DFT results

Calculations on an O atom (bonded to S, and to Al and Ni of the surface) of intact adsorbed SO2 on bare NiAl(110) (coverage 1.08 per nm²) with r2SCAN+rVV10 yield a d(O–S) of 1.65 angstrom, an interatomic distance of the O-Al bond (adsorbate to substrate) of 1.84 angstrom, an interatomic distance of the O-Ni bond (adsorbate to substrate) of 2.20 angstrom and a vertical distance above the highest heavy atom of the adsorbate-free surface of 1.4 angstrom.
Calculations on the reaction Mo(CH2CHCH2)Cp(CO)2(g) + 3/2 (CH3)2NNH2(g) → Mo(s) + 13/6 CH3CHCH2(g) + 3/2 CH3NCH2(g) + 3/2 HCN(g) + 2 CO(g) with ωB97M(2) with measured sublimation enthalpies (remark: the same calculation in ωB97M-V missed its lab check) yield an enthalpy change of the reaction at 298 K of 2.06 eV.